## bare monoclinic ZrO2(-111), surface Zr atom (bonded to 7 O, and to F of the adsorbate; 1.4 Å below the adsorbate-free surface's top heavy atom) beside reacted CF2 (split into CF (on O and Zr) and F (on Zr)), coverage 0.75 per nm²
r²SCAN+rVV10 results
remark: other products may be lower
d_min(Zr–O): 1.97 Å
longest Zr–O bond length: 2.37 Å
r(Zr_surf–F_ads): 2.70 Å